First-principles data

α-cristobalite SiO2(101) with 4.9 single silanols per nm², band of the O-C stretch of CH3 bonded to O (the 3rd highest in wavenumber of 3 such; one mode per cell) at the reacting site before the step O-Hf(OMe)3* + H2O → O-Hf(OH)(OMe)2* + MeOH (earlier: Hf(OMe)4 monomer binds at O-H and loses OMe as MeOH), 1.6 nm² cell
functional: r2SCAN+rVV10
remark: such values missed their lab check in r2SCAN+rVV10
harmonic frequency ω: 1066 cm-1
harmonic wavenumber with deuterium substituted for hydrogen: 1047 cm-1